First-principles data

a-InGaZnO₄ at a low density of 4.75 g/cm³, O atom (neighbours Ga at 1.83 Å (which has 4 O), Ga at 1.85 Å (4 O), In at 2.18 Å (5 O), In at 2.40 Å (6 O); 2.96 Å from the defect) at interstitial H (charge -1; as H on metal; nearest metals Ga at 1.6 Å, In at 2.9 Å, Zn at 2.9 Å, In at 3.1 Å and Zn at 3.1 Å) | LAK on r2SCAN geometries (remark: such values missed their lab check; a learned potential made the glass; the structure isn't a minimum in HSE06; usually not the lowest form at this charge; includes a lasting rearrangement of the glass; the sign means little, as η is near 1) | oxygen-17 quadrupolar coupling C_Q: 2.35 MHz | quadrupole asymmetry parameter η: 0.94